Calculated properties

1. WNbS2Se2 (space group No. 156): PBE+D3(BJ) DOS within ~0.2 eV of EF 0.465 states/eV per atom
2. PdCoFe2 (space group No. 123), under biaxial strain of -1.5% in the (001) plane: vdW-DF-cx DOS within ~0.2 eV of EF 0.822 states/eV per atom, Fermi velocity averaged over the Fermi surface 3.145 10⁵ m/s, spin polarization near EF -62.51 %, maximum local spin moment 2.827 Bohr magnetons
3. ordered PtSb0.5As0.5 (space group No. 187), under biaxial strain of +2% in the (0001) plane: GGA-PBEsol (remark: doubtful: the average over energy may be far from the value at the Fermi level itself, and can even change the other way) DOS within ~0.2 eV of EF 0.465 states/eV per atom
4. FeTiSr2O6 (space group No. 225), +3% strain along [110], no Poisson relaxation: vdW-DF2 (remark: doubtful) DOS within ~0.2 eV of EF 0.235 states/eV per atom, spin polarization near EF 35.27 %, maximum local spin moment 3.154 Bohr magnetons
5. TaBiPb2O6 (space group No. 123), constrained to the Ba2BiTaO6 lattice: LDA DOS within ~0.2 eV of EF 0.160 states/eV per atom
6. NiCoGe2 (space group No. 31), applied [001]–[010] shear of +4.5%: GGA-PBEsol DOS within ~0.2 eV of EF 0.382 states/eV per atom, strain energy 10.42 meV atom⁻¹, tangential stress 5.719 GPa
7. L12 PtAu3 (space group Pm-3m): PBE+SOC (remark: doubtful) DOS within ~0.2 eV of EF 0.448 states/eV per atom
8. PtPdSi2 (space group No. 31), under biaxial strain of +1% in the (001) plane: r²SCAN DOS within ~0.2 eV of EF 0.239 states/eV per atom, strain energy 2.165 meV atom⁻¹, mean in-plane stress (negative in compression) 2.443 GPa
9. Ta2CaSrO6 (space group No. 121): GGA-PBEsol DOS within ~0.2 eV of EF 0.259 states/eV per atom
10. GeScInTe4 (space group R3m): LDA DOS within ~0.2 eV of EF 0.357 states/eV per atom, VRH shear modulus G 10.02 GPa, Young's modulus E in the Hill approximation 27.74 GPa, elastic stiffness c11 71.54 GPa, elastic stiffness c12 31.73 GPa, elastic stiffness c13 24.08 GPa
11. SnCuBaO4 (space group No. 107), under 10 GPa pressure: PBE+D3(BJ) (remark: doubtful) DOS within ~0.2 eV of EF 0.133 states/eV per atom
12. elemental tin (space group No. 194): GGA-PBEsol (remark: doubtful) DOS within ~0.2 eV of EF 0.051 states/eV per atom
13. SnNbPb2O6 (space group No. 123): r²SCAN DOS within ~0.2 eV of EF 0.379 states/eV per atom
14. rock-salt TaC (space group Fm-3m): GGA-PBEsol DOS within ~0.2 eV of EF 0.311 states/eV per atom, Fermi velocity averaged over the Fermi surface 9.659 10⁵ m/s
15. Al5CuNi3Ru (space group No. 99): r²SCAN DOS within ~0.2 eV of EF 0.305 states/eV per atom
16. Al4Pt2W3 (space group No. 21), constrained to the W3Cu2Al4 lattice: GGA-PBEsol DOS within ~0.2 eV of EF 0.718 states/eV per atom